First-principles data

Compound	Symmetry	Case	Functional	Remark	Result
solid La(hmds)(C5Me5)2	-	molecular crystal, space group P-3, 6 formula units per primitive cell	rev-vdW-DF2	-	crystal density 1.352 g cm⁻³; lattice constant a 17.694 Å; lattice constant c 15.485 Å
solid Gd(bipy)(C6H9O2)3 (C6H9O2 has SMILES CCC(=O)C=C(C)[O-])	-	molecular crystal, space group P21/c, 4 formula units per primitive cell, hypothetical packing copied from the Er analogue	rev-vdW-DF2	-	crystal density 1.588 g cm⁻³; cell edge length parallel to the unique axis 23.071 angstrom
Al (aluminum)	#225	randomly distributed Ir_Al substitutional defects, 12.0 defects per 100 lattice sites	GGA-PBEsol	-	calculated density 5.09 g cm⁻³; volume change relative to the perfect crystal with the same number of lattice sites (uncertainty at least 0.5 percentage points) -5.7 %
Al<sub>3</sub>Sc (scandium trialuminide)	#221	randomly distributed Ta_Sc substitutional defects, 12.0 defects per 100 lattice sites, i.e. 48% of the Sc sublattice	GGA-PBEsol	-	calculated density 4.88 g cm⁻³; volume change relative to the perfect crystal with the same number of lattice sites (uncertainty at least 0.5 percentage points) -4.0 %
amorphous Cu60Zr40	-	-	r²SCAN	not checked against measurements; a learned potential made the glass	density 7.67 g/cm³; rough bulk modulus 130 GPa
NiSi (nickel monosilicide)	#62	randomly distributed Rh_Ni substitutional defects, 12.0 defects per 100 lattice sites, i.e. 24% of the Ni sublattice	GGA-PBEsol	a cell changed shape, which a film might not allow	calculated density 6.56 g cm⁻³; volume change relative to the perfect crystal with the same number of lattice sites (uncertainty at least 0.5 percentage points) 4.2 %
tetragonal (P42/nmc) HfO2 with Sr on 6.25% of the cation sites and W on 6.25% of the cation sites	-	stress-free, one quasi-random Hf28Sr2W2O64 cell	r2SCAN+rVV10	the tetragonal cell is distorted, and is tetragonal only on average	theoretical density 10.095 g cm⁻³; effective phonon frequency of the polar modes 259 1/cm
hydrogenated amorphous carbon (a-C:H) with 36% H	-	-	r2SCAN+rVV10	the glass is a bond-switching model	mass density, ρ 1.75 g cm⁻³
solid In(C9H15O2)3 (C9H15O2 has SMILES CCCCC(C(C)=O)=C(C)[O-])	-	molecular crystal, space group P-1, 2 formula units per primitive cell, hypothetical packing copied from the Co analogue	rev-vdW-DF2	-	crystal density 1.385 g cm⁻³
polar o-ZrO<sub>2</sub> co-doped on the cation sublattice with Mg (6.25%) and Mo (6.25%)	-	zero stress, one Zr<sub>28</sub>Mg<sub>2</sub>Mo<sub>2</sub>O<sub>64</sub> special quasirandom structure (SQS)	r2SCAN+rVV10	-	theoretical density 5.900 g cm⁻³; effective phonon frequency of the polar modes 294 1/cm
ScAl	Pm-3m	randomly placed Sc atoms on Al sites, 6.1 per 100 lattice sites, or 12% of the Al sites, begun with parallel moments	GGA-PBEsol	relaxed without spin	calculated density 3.17 g cm⁻³; volume change relative to the perfect crystal with the same number of lattice sites (uncertainty at least 0.5 percentage points) 3.3 %
solid Er2(C2H12B2N)6 (C2H12B2N has SMILES [BH3-][N+]([BH3-])(C)C)	-	molecular crystal, space group Pna21, 4 formula units per primitive cell, an ordered model of a disordered crystal	rev-vdW-DF2	-	crystal density 1.417 g cm⁻³; shortest cell axis length 9.244 angstrom; intermediate unit cell dimension 13.834 angstrom; max(a, b, c) 28.040 angstrom
Hf<sub>0.25</sub>Zr<sub>0.75</sub>O<sub>2</sub> in the tetragonal P42/nmc phase with 3.12% titanium substitution on the cation sublattice	-	zero stress, one Zr<sub>24</sub>Hf<sub>7</sub>TiO<sub>64</sub> special quasirandom structure (SQS)	r2SCAN+rVV10	-	theoretical density 7.015 g cm⁻³; effective phonon frequency of the polar modes 199 1/cm
solid Mg(C13H19N2)2 (C13H19N2 has SMILES CC(C)N=c1cccccc1[N-]C(C)C)	-	molecular crystal, space group P21/c, 4 formula units per primitive cell	rev-vdW-DF2	-	crystal density 1.186 g cm⁻³; cell edge length parallel to the unique axis 18.117 angstrom
solid Yb2(dme)2(C3HF6O)6 (C3HF6O has SMILES [O-]C(C(F)(F)F)C(F)(F)F)	-	molecular crystal, space group P21/c, 2 formula units per primitive cell, an ordered model of a disordered crystal	rev-vdW-DF2	-	crystal density 2.313 g cm⁻³; cell edge length parallel to the unique axis 18.069 angstrom
polar orthorhombic (Pca21) Hf0.75Zr0.25O2 with Ba on 6.25% of the cation sites and compensating vacancies on 3.12% of the O sites	-	stress-free, one quasi-random Hf23Zr7Ba2O62 cell	r2SCAN+rVV10	-	theoretical density 9.190 g cm⁻³; effective phonon frequency of the polar modes 297 1/cm
monoclinic-phase Hf<sub>0.5</sub>Zr<sub>0.5</sub>O<sub>2</sub> (P21/c) with 3.12% of anion sites occupied by N and 3.12% by F	-	zero stress, one Hf<sub>16</sub>Zr<sub>16</sub>O<sub>60</sub>N<sub>2</sub>F<sub>2</sub> special quasirandom structure (SQS)	r2SCAN+rVV10	-	theoretical density 7.957 g cm⁻³; effective phonon frequency of the polar modes 351 1/cm
(Sc, P) co-doped monoclinic HfO<sub>2</sub> (P21/c) with 6.25% Sc and 6.25% P on the cation sites	-	zero stress, one Hf<sub>28</sub>Sc<sub>2</sub>P<sub>2</sub>O<sub>64</sub> special quasirandom structure (SQS)	r2SCAN+rVV10	-	theoretical density 9.273 g cm⁻³; effective phonon frequency of the polar modes 347 1/cm
solid Fe(C5H4Cl)2 (C5H4Cl has SMILES Clc1cc[cH-]c1)	-	molecular crystal, space group C2/c, Z = 2 in the primitive cell	rev-vdW-DF2	-	crystal density 1.890 g cm⁻³; cell edge length parallel to the unique axis 7.370 angstrom; lowest Γ-point optical phonon wavenumber 29 1/cm
amorphous Al<sub>2</sub>O<sub>3</sub> (a-Al<sub>2</sub>O<sub>3</sub>)	-	-	r2SCAN+rVV10	a learned potential made the glass	mass density, ρ 3.18 g cm⁻³
RuAl (ruthenium aluminide)	#221	randomly distributed Ru_Al substitutional defects, defect concentration 24% on the Al sublattice, 11.8 per 100 sites overall, FM starting configuration	GGA-PBEsol	-	calculated density 9.07 g cm⁻³; volume change relative to the perfect crystal with the same number of lattice sites (uncertainty at least 0.5 percentage points) 1.0 %
NiAl (nickel monoaluminide)	#221	randomly distributed Ag_Al substitutional defects, 11.8 defects per 100 lattice sites, i.e. 24% of the Al sublattice	GGA-PBEsol	-	calculated density 7.16 g cm⁻³; volume change relative to the perfect crystal with the same number of lattice sites (uncertainty at least 0.5 percentage points) 4.0 %
P21/c Hf<sub>0.5</sub>Zr<sub>0.5</sub>O<sub>2</sub> with 6.25% of the cations replaced by Ag, charge-balanced by O vacancies at 4.69% site concentration	-	zero stress, one Hf<sub>15</sub>Zr<sub>15</sub>Ag<sub>2</sub>O<sub>61</sub> special quasirandom structure (SQS)	r2SCAN+rVV10	-	theoretical density 7.808 g cm⁻³; effective phonon frequency of the polar modes 345 1/cm
Ti<sub>72</sub>Al<sub>18</sub>C<sub>10</sub> in amorphous form	-	from a melt-quench simulation	GGA-PBEsol	a learned potential made the glass	mass density ρ 4.34 g cm⁻³